Q: What does AM05 give for CrRh₆Ag (P4/mmm, No. 123)?
A: The net spin moment is 0.05 Bohr magnetons per atom.

Task: estimate the DFT (r2SCAN) result for AlCu₅ (P2/m, No. 10).
Answer: average volume per atom 11.9 Å^3/atom

Task: estimate the r2SCAN-L result for Zr₆FeBi₂ (P-62m, No. 189).
Answer: average volume per atom 22.2 Å^3/atom

Q: What does DFT (PBEsol) give for Ca₂AlTaO₆ (Fm-3m, No. 225)?
A: The shear modulus (VRH average) is 109.7 GPa, the Young's modulus (Voigt–Reuss–Hill average) is 275.9 GPa, the elastic tensor component C11 is 350.2 GPa, the elastic tensor component C12 is 108.9 GPa and the elastic tensor component C44 is 103.0 GPa.

Q: What does DFT (PBEsol) give for FePt6Ni (P4/mmm) (-1% biaxial strain in the (001) plane)?
A: The (001) out-of-plane strain is 1.140 %.

Q: What does DFT (r2SCAN) give for GdSb2O4Cl (P4/mmm)?
A: The Debye temperature derived from elastic moduli is 342.9 K.

Q: What does DFT (r2SCAN) give for MgBe₃Se₄ (P-43m, No. 215)?
A: The electron band mass is 0.40 m0.

Task: estimate the r2SCAN+D3(BJ) result for silicon diselenide (I-42d, No. 122).
Answer: theoretical energy gap 2.75 eV
In the lab, SiSe2 (phase not stated) shows a band gap of 2.4 eV.

Task: estimate the DFT (r2SCAN) result for ZrTiMn₂Cu₈Ga₄ (I4/mmm, No. 139).
Answer: density of electronic states g(E) within roughly 0.4 eV on either side of the Fermi level 0.325 states/eV per atom, spin polarisation in the vicinity of the Fermi level 12.17 % and maximum atom-resolved spin moment 3.943 Bohr magnetons

Task: estimate the DFT (PBEsol) result for Ba₃In₂As₂P₂ (Cm, No. 8) ((001) in-plane biaxial strain of -0.75%).
Answer: strain energy per atom 0.909 meV atom⁻¹ and half-trace of the in-plane stress tensor (compression negative) -0.598 GPa

Q: What does DFT (PBEsol) give for CoAg₂Cu (P4/mmm, No. 123) (lattice parameters set to CoPt₂Cu values)?
A: The elastic tensor component C13 is 180.6 GPa, the elastic tensor component C33 is 219.9 GPa, the elastic tensor component C44 is 106.1 GPa, the maximum atom-resolved spin moment is 1.651 Bohr magnetons, the isotropic Poisson ratio (VRH) is 0.363 and the longitudinal wave speed c_L in a polycrystal is 5.030 km/s.

Task: estimate the r2SCAN+rVV10 result for niobia (Pmma, No. 51) ((001) in-plane biaxial strain of +2%).
Answer: theoretical energy gap 1.63 eV
Experimentally, unstrained Nb2O5 (phase not stated) has a band gap of 3.4 eV (approximate).

Q: What does DFT (r2SCAN) give for Ni3Pt4Cu (P4/mmm)?
A: The density of electronic states g(E) within roughly 0.2 eV on either side of the Fermi level is 0.865 states/eV per atom, the spin polarisation in the vicinity of the Fermi level is -58.19 %, the shear modulus (VRH average) is 91.38 GPa, the Young's modulus (Voigt–Reuss–Hill average) is 241.8 GPa, the elastic tensor component C11 is 365.5 GPa and the elastic tensor component C12 is 146.2 GPa.

Q: What does BEEF-vdW give for Sb3Al5N7P (P3m1)?
A: The theoretical energy gap is 0.00 eV.

Q: What does PET-OMat-S (machine-learned potential) give for BaSm₂Se₃ (P-3m1, No. 164)?
A: The minimum optical phonon frequency ω_min at the Γ point (imaginary modes negative) is 71.78 cm-1.

Task: estimate the DFT-LDA result for ZrNb₂N (P4/nmm, No. 129).
Answer: density of electronic states g(E) within roughly 0.2 eV on either side of the Fermi level 0.746 states/eV per atom

Task: estimate the evGW0@r2SCAN result for Hg2SnSiP4 (C2).
Answer: theoretical energy gap 1.16 eV

Task: estimate the GW (G0W0 from HSE06) result for Ga7P6Sb (Cm).
Answer: theoretical energy gap 1.73 eV

Q: What does DFT-LDA give for Na₂CoSe₂ (Ibam, No. 72) (120° magnetic spiral)?
A: The density of electronic states g(E) within roughly 0.4 eV on either side of the Fermi level is 0.781 states/eV per atom and the maximum atom-resolved spin moment is 0.854 Bohr magnetons.

Q: What does MS0 give for Fe₂Sn (P-3m1, No. 164) (moments aligned ferromagnetically)?
A: The net spin moment is 1.47 Bohr magnetons per atom.

Q: What does DFT (r2SCAN) give for K2AgAuSe2 (C2/m)?
A: The bulk elastic modulus is 18 GPa.

Q: What does PET-OMat-S (machine-learned potential) give for Mg₂WO₅ (Cmcm, No. 63)?
A: The bulk elastic modulus is 122 GPa.

Task: estimate the PBEsol+SOC result for UPt (Cmcm, No. 63) (remark: doubtful).
Answer: theoretical energy gap 0.00 eV
When UPt (phase not stated) is measured, the band gap is 0 eV (a metal, no gap).

Task: estimate the DFT (PBEsol) result for MnFe₃Co₂Pt₄ (Pmm2, No. 25) (remark: doubtful: a reported test of magnetic order or of stability may not show what is said of it).
Answer: net spin moment 1.03 Bohr magnetons per atom

Q: What does LAK give for PbSiP₂ (P3m1, No. 156) ((0001) in-plane biaxial strain of -1.5%)?
A: The theoretical energy gap is 0.45 eV.

Task: estimate the optPBE-vdW result for SnGeSSe₃ (P2₁/m, No. 11) ((100) in-plane biaxial strain of +4.5%).
Answer: average volume per atom 25.8 Å^3/atom

Q: What does DFT (r2SCAN) give for Zr₂CrWTa₄C₈ (P-1, No. 2)?
A: The average volume per atom is 11.3 Å^3/atom.

Q: What does AM05 give for PbZn₅Se₂Te₄ (P3m1, No. 156)?
A: The theoretical minimum direct band gap is 0.399 eV.

Q: What does rVV10 give for HfZrS₂Se₂ (P3m1, No. 156)?
A: The average volume per atom is 24.4 Å^3/atom.

Q: What does PET-MAD-S 1.6+D3(BJ) (machine-learned potential) give for ZrSnS₂Se₂ (P3m1, No. 156) ((0001) in-plane biaxial strain of +1.2%)?
A: The average volume per atom is 24.7 Å^3/atom.

Q: What does TM give for Co₈Ni (I4/mmm, No. 139)?
A: The density of electronic states g(E) within roughly 0.2 eV on either side of the Fermi level is 1.097 states/eV per atom, the spin polarisation in the vicinity of the Fermi level is -73.05 % and the maximum atom-resolved spin moment is 1.755 Bohr magnetons.

Task: estimate the hybrid DFT (HSE06) result for RhPdAs (P4/nmm, No. 129).
Answer: density of electronic states g(E) within roughly 0.2 eV on either side of the Fermi level 0.127 states/eV per atom, shear modulus (VRH average) 49.01 GPa, Young's modulus (Voigt–Reuss–Hill average) 134.3 GPa, elastic tensor component C11 230.8 GPa, elastic tensor component C12 135.6 GPa and elastic tensor component C13 127.2 GPa